formula & space group & functional & remark & result \\
\hline
Sr2LaSbO6 & C2/m & PBEsol & - & atomic volume 15 Å³/atom \\
ZnBr3 & C2 & PBEsol & doubtful & conduction-band effective mass 1.42 m0 \\
ordered Mg0.75Zn0.25O & Pm-3m & PBEsol+U & - & atomic volume 9 Å³/atom \\
intermetallic Sc3CoNi2 & P4/mmm & BEEF-vdW & - & theoretical bandgap 0.0 eV \\